DFT results

At the PBEsol on HSE06 geometries level, a defect pair of C in an interstitial position and a substitutional Pt atom (C<sub>i</sub>–Pt<sub>Si</sub>) in Si-I (charge +1, spin 1/2, about Cs symmetry, nucleus: Pt with 5 Si at 2.40 to 2.68 Å, part of the defect, 3.6 Å from the atom with the most spin) (remark: transition-metal guests' couplings missed their lab check) shows an isotropic ¹⁹⁵Pt hyperfine coupling constant A<sub>iso</sub> of -6.61 MHz and a b(¹⁹⁵Pt) (A<sub>∥</sub> = a<sub>iso</sub> + 2b) of 17.5 MHz.